First-principles data

Compound  Symmetry  System  Functional  Remark  Result
intermetallic Pd3In  Pm-3m  (111) slab, 9.1 Å thick  DFT (LDA)  -  ⟨dNN⟩ 2.744 Å; slab thickness d between the centres of the outermost atoms 6.902 Å; smallest interatomic separation 2.737 Å
B2NAs  Cm  (010) slab, 7.0 Å thick  DFT-PBE  -  ⟨dNN⟩ 1.616 Å; slab thickness d between the centres of the outermost atoms 6.391 Å; smallest interatomic separation 1.437 Å
ordered AlP0.4As0.6  R3m  (11-20) slab, 4.0 Å thick  DFT-PBE  -  ⟨dNN⟩ 2.361 Å; slab thickness d between the centres of the outermost atoms 2.576 Å; smallest interatomic separation 2.302 Å
manganese palladium germanide MnPdGe  P-62m  (10-10) slab, 10.1 Å thick  DFT-PBEsol  -  ⟨dNN⟩ 2.536 Å; slab thickness d between the centres of the outermost atoms 8.359 Å; smallest interatomic separation 2.428 Å
Pd6Ge2Si  P-62m  (10-10) slab, 5.8 Å thick  DFT-PBE  -  ⟨dNN⟩ 2.488 Å; slab thickness d between the centres of the outermost atoms 4.223 Å; smallest interatomic separation 2.441 Å
platinum palladium selenide PtPdSe4  P21/c  (010) slab, 5.9 Å thick  DFT-PBEsol  -  ⟨dNN⟩ 2.374 Å; slab thickness d between the centres of the outermost atoms 4.651 Å; smallest interatomic separation 2.369 Å
intermetallic RhCo2  P-3m1  (10-10) slab, 4.5 Å thick  DFT-PBE  -  ⟨dNN⟩ 2.423 Å; slab thickness d between the centres of the outermost atoms 3.292 Å; smallest interatomic separation 2.367 Å
gold chromium sulfide AuCrS2  R-3m  (11-20) slab, 3.6 Å thick  DFT-PBE  -  ⟨dNN⟩ 2.290 Å; slab thickness d between the centres of the outermost atoms 2.136 Å; smallest interatomic separation 2.277 Å
CoNiGeSi  Pmn21  (010) slab, 16.0 Å thick  DFT-PBE  -  ⟨dNN⟩ 2.318 Å; slab thickness d between the centres of the outermost atoms 15.18 Å; smallest interatomic separation 2.268 Å
Ru2GaP  P21  (100) surface, 4.8 Å film  DFT-PBE  -  ⟨dNN⟩ 2.363 Å; slab thickness d between the centres of the outermost atoms 3.207 Å; smallest interatomic separation 2.228 Å
PTeAsSe2  Cm  two-dimensional (2D) nanosheet, N = 2 layers  PBE+D3(BJ)  -  ⟨dNN⟩ 2.513 Å; separation of the outermost nuclei along the surface normal 12.34 Å; avg. interlayer spacing 6.653 Å
Zn4Se2TeS  I-42m  (100) slab, 5.7 Å thick  DFT (r2SCAN)  -  ⟨dNN⟩ 2.453 Å; slab thickness d between the centres of the outermost atoms 3.943 Å; smallest interatomic separation 2.385 Å
IrRh5  C2/m  (100) surface, 6.6 Å film  DFT-PBE  -  ⟨dNN⟩ 2.662 Å; slab thickness d between the centres of the outermost atoms 4.323 Å; smallest interatomic separation 2.658 Å
magnesium metasilicate (MgSiO3)  -  (100)-oriented film, around 10 Å in thickness, indices relative to the ordered structure's axes, outermost Si exchanged for Sn  DFT-PBEsol  -  ⟨dNN⟩ 1.863 Å; separation of the outermost nuclei along the surface normal 9.881 Å; first-neighbor distance from a substitutional site to the film's host atoms 1.924 Å
CdSbO3  -  two-dimensional (2D) nanosheet  DFT-PBEsol  -  ⟨dNN⟩ 2.003 Å; separation of the outermost nuclei along the surface normal 2.975 Å; cell length a 5.570 Å; average nearest-neighbor distance around Sb (CN = 3) 1.914 Å
ordered WSe1.5S0.5  Cm  two-dimensional (2D) nanosheet, 1-layer slab  PBE+D3(BJ)  -  ⟨dNN⟩ 2.473 Å; separation of the outermost nuclei along the surface normal 3.425 Å; cell length a 3.254 Å; lattice constant b 5.631 Å
CrMo3C2N2  P-3m1  (11-20) slab, 7.1 Å thick  DFT-PBEsol  doubtful  ⟨dNN⟩ 2.027 Å; slab thickness d between the centres of the outermost atoms 5.510 Å; smallest interatomic separation 1.899 Å
α′-CoFe  -  (110) slab, 6.0 Å thick  DFT-PBE  -  ⟨dNN⟩ 2.434 Å; slab thickness d between the centres of the outermost atoms 4.057 Å; smallest interatomic separation 2.397 Å
HfNbCN  R3m  (11-20) slab, 8.0 Å thick  DFT-PBE  -  ⟨dNN⟩ 2.125 Å; slab thickness d between the centres of the outermost atoms 6.392 Å; smallest interatomic separation 2.061 Å
iridium nickel silicide IrNiSi2  Pmn21  (100) slab, 5.2 Å thick  DFT-PBE  -  ⟨dNN⟩ 2.310 Å; slab thickness d between the centres of the outermost atoms 3.427 Å; smallest interatomic separation 2.267 Å
intermetallic Li2AuGa  F-43m  (110) slab, 4.4 Å thick  DFT (r2SCAN)  -  ⟨dNN⟩ 2.561 Å; slab thickness d between the centres of the outermost atoms 3.014 Å; smallest interatomic separation 2.495 Å
iron nickel boride Fe3NiB2  Fmm2  (110) slab, 7.0 Å thick  DFT (LDA)  -  ⟨dNN⟩ 2.012 Å; slab thickness d between the centres of the outermost atoms 6.214 Å; smallest interatomic separation 1.898 Å
anti-CdCl2-type cesium oxide  -  (11-20) slab, 8.3 Å thick  DFT (r2SCAN)  -  ⟨dNN⟩ 2.671 Å; slab thickness d between the centres of the outermost atoms 6.735 Å; smallest interatomic separation 2.612 Å
Cd2ZnSTe2  Imm2  (010) slab, 4.3 Å thick  DFT (LDA)  -  ⟨dNN⟩ 2.503 Å; slab thickness d between the centres of the outermost atoms 3.989 Å; smallest interatomic separation 2.338 Å
molybdenum chromium oxide MoCrO4  Cmmm  (100) slab, 13.0 Å thick  DFT-PBE  not the ground state  ⟨dNN⟩ 1.891 Å; slab thickness d between the centres of the outermost atoms 12.55 Å; smallest interatomic separation 1.796 Å
palladium indium antimonide Pd2InSb  Pmn21  (100) slab, 7.9 Å thick  DFT-PBEsol  -  ⟨dNN⟩ 2.632 Å; slab thickness d between the centres of the outermost atoms 6.306 Å; smallest interatomic separation 2.587 Å
rock-salt PbSe  Fm-3m  (001) surface, 12.4 Å film  DFT (r2SCAN)  -  ⟨dNN⟩ 2.852 Å; slab thickness d between the centres of the outermost atoms 9.111 Å; smallest interatomic separation 2.842 Å
ZrTi2N3  I4/mmm  (110) surface, 6.5 Å film  DFT-PBEsol  -  ⟨dNN⟩ 2.065 Å; slab thickness d between the centres of the outermost atoms 4.614 Å; smallest interatomic separation 1.977 Å
α-PbF2  Pnma  (010) surface, 5.8 Å film  DFT-PBEsol  -  ⟨dNN⟩ 2.365 Å; slab thickness d between the centres of the outermost atoms 3.876 Å; smallest interatomic separation 2.292 Å
Sb2Se3  Pnma  sheet, 1 layer  PBE+D3(BJ)  -  ⟨dNN⟩ 2.714 Å; separation of the outermost nuclei along the surface normal 6.218 Å; cell length a 3.993 Å; lattice constant b 9.772 Å
lanthanum scandium aluminum oxide LaScAl2O6  Imm2  (100) slab, 5.3 Å thick  DFT (r2SCAN)  doubtful: the cells may differ in a second way, such as a distortion that only some of them made, so their differences needn't come from the stated change  ⟨dNN⟩ 1.912 Å; slab thickness d between the centres of the outermost atoms 4.267 Å; smallest interatomic separation 1.808 Å
CSi2  C2/m  (010) slab, 9.7 Å thick  DFT-PBE  -  ⟨dNN⟩ 1.769 Å; slab thickness d between the centres of the outermost atoms 8.082 Å; smallest interatomic separation 1.421 Å